Task: estimate the DFT (LDA) result for a (010) film of GaAl2N3 (about 14 Å thick ({110} on the underlying cubic axes), with Sc for the outermost Al).
Answer: calculated band gap Eg 1.47 eV